- In3ZnSr2 (Cm, monoclinic): MACE-MPA-0 (machine-learned potential) Hill shear modulus 20.95 GPa, Young's modulus E in the Hill approximation 51.76 GPa, polycrystalline Poisson's ratio ν (Hill average) 0.235, polycrystalline P-wave velocity 3.269 km s⁻¹, vt (polycrystal) 1.924 km s⁻¹, Debye temperature derived from elastic moduli 207.6 K
- V3HfB8 (P6/mmm, hexagonal): PBEsol+DMFT calculated Eg 0.00 eV
- Ag9Cu (P4/mmm): LDA near-Fermi-level density of states (DOS, window half-width ≈ 0.2 eV) 0.260 states/eV per atom
- ordered Cs0.5Rb0.5Se (Pmc21, orthorhombic): MGGAC me* 1.34 m_0
- ordered Sc0.5Ga0.5N (R-3m, rhombohedral): r2SCAN cell volume per atom 10.4 Å³/atom
- ZnBe3S2Se2 (R3m, rhombohedral), under biaxial strain of -1.5% in the (0001) plane: r2SCAN (remark: without LO-TO splitting) ω_max(Γ) 619 cm^-1
- GaAgRhCa2 (Imm2, orthorhombic): MACE-MPA-0 (machine-learned potential) softest optical mode frequency at q = 0 (negative if unstable) 69.73 cm^-1
- Al2Te5 (I4/m): HSE06 calculated smallest valence-to-conduction band gap at the same k-point 2.061 eV